Computed values

[DFT-PBEsol] rhombohedral Ba2BiSbO6, biaxially strained by +2% in the (0001) plane: theoretical direct band gap = 2.610 eV
[DFT-HSE06] cubic BeCd3S4 in P-43m, biaxially strained by -0.5% in the (001) plane: theoretical direct band gap = 2.792 eV
[DFT-HSE06] chalcopyrite silver indium ditelluride: theoretical direct band gap = 0.956 eV; vs observed: smallest direct gap = 1.12 eV (300 K, absorption)
[DFT-PBEsol] hexagonal KAgTe in P6_3/mmc: theoretical direct band gap = 0.449 eV
[DFT-HSE06] rhombohedral ordered Si0.5Ge0.1Sn0.4 in R3m, P = 4 GPa: theoretical direct band gap = 0.361 eV
[TASK] rhombohedral LuAuSSe in R-3m: theoretical direct band gap = 1.808 eV
[GW (G₀W₀@PBEsol)] orthorhombic lanthanum yttriate in Pnma: theoretical direct band gap = 7.481 eV
[DFT-HSE06] monoclinic ZnCd3SSe2Te in Cm, +1% [010] uniaxial strain: theoretical direct band gap = 1.400 eV, strain energy Es = 0.437 meV atom⁻¹, applied uniaxial stress (σ > 0 for tension) = 0.501 GPa